First-principles data

With r2SCAN with HSE06 band edges, we obtain for LiTbSe2 (No. 166) a p-type limit of EF − EV of 0.51 eV and an n-type doping limit (E_CBM − EF) of -0.42 eV. Calculations on HgZn2S3 (No. 43) with r2SCAN with HSE06 band edges yield a p-type limit of EF − EV of -0.07 eV and an n-type doping limit (E_CBM − EF) of 0.08 eV. With r2SCAN with HSE06 band edges, we obtain for Ba3Hf2O7 (I4/mmm) a p-type limit of EF − EV of 0.83 eV and an n-type doping limit (E_CBM − EF) of 0.00 eV. Calculations on Li2O2 (No. 189) with r2SCAN with HSE06 band edges (remark: only lower bounds) yield a p-type limit of EF − EV of -0.58 eV. With r2SCAN with HSE06 band edges, we obtain for BaSi2O5 (No. 15) (remark: only lower bounds) a p-type limit of EF − EV of 1.41 eV and an n-type doping limit (E_CBM − EF) of 0.70 eV. With r2SCAN with HSE06 band edges, we obtain for Mg5(BO3)3F (No. 62) (remark: only lower bounds) a p-type limit of EF − EV of 0.86 eV and an n-type doping limit (E_CBM − EF) of 2.05 eV. Calculations on kesterite Cu2MgSnSe4 with r2SCAN with HSE06 band edges yield a p-type limit of EF − EV of 0.25 eV and an n-type doping limit (E_CBM − EF) of 0.25 eV. Calculations on ZnS (No. 156) with r2SCAN with HSE06 band edges yield a p-type limit of EF − EV of -0.34 eV and an n-type doping limit (E_CBM − EF) of 0.16 eV. With r2SCAN+rVV10 with HSE06 band edges, we obtain for ordered Cd0.8Zn0.2Se (No. 160) a p-type limit of EF − EV of -0.26 eV and an n-type doping limit (E_CBM − EF) of -0.66 eV. With r2SCAN with HSE06 band edges, we obtain for Ga4AsP3 (P-43m) a p-type limit of EF − EV of -0.71 eV and an n-type doping limit (E_CBM − EF) of -0.24 eV. With r2SCAN with HSE06 band edges, we obtain for BaSi(PO4)2 (C2/m) (remark: only lower bounds) a p-type limit of EF − EV of 0.70 eV and an n-type doping limit (E_CBM − EF) of 2.64 eV. Calculations on Sr2ZnO3 (Pnma) with r2SCAN with HSE06 band edges yield a p-type limit of EF − EV of 0.54 eV and an n-type doping limit (E_CBM − EF) of 0.75 eV.